Calculated properties

[r²SCAN] Pt3Sb2 (space group Ibam): states at Fermi level with spin-orbit coupling = 0.27 per eV per atom
[r2SCAN+rVV10] C16H18 (space group No. 15): electron mass (at 2° from the normal to the bc plane) = 1.7 m_e, electron mass (at 2° from c) = 2.3 m_e, electron mass (along b) = 4.8 m_e
[r2SCAN+rVV10] Cd3TeS2 (space group No. 43): mean Bader basin volume (Cd) = 21.7 Å³, mean Bader basin volume (Te) = 42.1 Å³, mean Bader basin volume (S) = 29.9 Å³
[r²SCAN] BaLaPd2In4 (space group No. 38): elastic constant (C44) = 13.4 GPa, elastic constant (C55) = 21.3 GPa, elastic constant (C66) = 48.1 GPa